Simulation summary

α-PbO2 (space group Pbcn), +2.4% shear strain between [001] and [100] / DFT-PBEsol / lowest zone-center optical phonon frequency (negative if imaginary): 77.47 1/cm